* ordered Ge0.25Sn0.75S1.25Se0.75 in Pm, (001) in-plane biaxial strain of +0.8%: DFT (LDA) theoretical minimum vertical band gap 0.423 eV
* TiCuAl in I4mm: RPBE density of states N(E) averaged over approximately EF ± 0.2 eV 0.721 states/eV per atom, Fermi velocity averaged over the Fermi surface 3.021 10⁵ m/s